According to RPA@r2SCAN, Al2W2NbTi3 in I4mm has a ΔEf of -0.2 eV per atom.
At the r²SCAN level, PtCaSi3 in I4mm shows a ΔEf of -0.7 eV per atom.
According to r²SCAN, Ba3SiSe3SO in Cm has a ΔEf of -2.1 eV per atom.
At the LDA level, WSnS2Te2 in C2 (remark: doubtful: it includes the strain energy of another functional's geometry) shows a ΔEf of -0.1 eV per atom.
According to MACE-MPA-0 (machine-learned potential), Zn4PbS4Te in R3m has a ΔEf of -0.6 eV per atom.
At the LDA level, A15 Mo3Ge (remark: doubtful: it includes the strain energy of another functional's geometry) shows a ΔEf of -0.2 eV per atom. Measurements on Mo3Ge (Pm-3n) find a formation enthalpy of -21 kJ/mol.
At the GGA-PBEsol level, CsOsF6 in R-3 shows a ΔEf of -2.2 eV per atom.
At the r2SCAN+D3(BJ)-ATM level, AlRbBr6 in P1 (remark: doubtful: it includes the strain energy of another functional's geometry) shows a ΔEf of -1.4 eV per atom.
At the PET-MAD-S 1.6 (machine-learned potential) level, CsLiHgSe2 in I-4m2 shows a ΔEf of -1.1 eV per atom.
At the PET-OMAD-S+D3(BJ) (machine-learned potential) level, LaTeCl in P6_3mc shows a ΔEf of -1.7 eV per atom.
According to GGA-PBEsol, Ga6HfMg in P4/mmm has a ΔEf of -0.2 eV per atom.
At the HSE level, CdCu2SiSe2Te2 in Fmm2 shows a ΔEf of -0.4 eV per atom.
At the LDA level, CuSbSe in Pmn21 shows a ΔEf of -0.1 eV per atom.
According to HSE, AlAgZr2 in Pmmm (remark: doubtful: it includes the strain energy of another functional's geometry) has a ΔEf of -0.2 eV per atom.
At the AM05 level, Ag3NbS4 in I-43m (remark: doubtful: it includes the strain energy of another functional's geometry) shows a ΔEf of -0.2 eV per atom.
At the SevenNet-l3i5 (machine-learned potential) level, PdIn2 in I4/mcm shows a ΔEf of -0.4 eV per atom.
According to HSE, WV6Ge in Pm-3 has a ΔEf of -0.2 eV per atom.
According to r²SCAN, Mg3HgS2Se2 in Pmm2 has a ΔEf of -1.2 eV per atom.
According to HSE, HgMg2I6 in C2/m (remark: doubtful: it includes the strain energy of another functional's geometry) has a ΔEf of -1.0 eV per atom.
According to PET-OMAD-S (machine-learned potential), ZnNa2GeCl6 in R3 has a ΔEf of -1.3 eV per atom.
According to PET-OMat-S (machine-learned potential), Ga2Cu2SeS3 in C2 has a ΔEf of -0.5 eV per atom.
At the GGA-PBEsol level, LuCsO2 in R-3m shows a ΔEf of -2.7 eV per atom.
At the rev-vdW-DF2 level, SnTi4CdC2 in P-6m2 (remark: doubtful: it includes the strain energy of another functional's geometry) shows a ΔEf of -0.7 eV per atom.
According to HSE, Ga2Cu2YMg in P-3m1 has a ΔEf of -0.4 eV per atom.